HfSn3O8 (Pmmm) / DFT (PBE) / calculated minimum direct band gap: 0.783 eV
ZrSnS4, sheet / DFT-LDA / E_vac − E_VBM: 6.67 eV
CdBeSeTe (P3m1) / DFT (PBE) / lowest optical phonon frequency at Γ (imaginary shown as negative): 48.36 cm^-1
KPS3 (C2/m) / mBJ / calculated minimum direct band gap: 2.887 eV